At the PBE level, Zn₃CuO₄ (Pm) shows a V/N of 12.3 Å3/atom.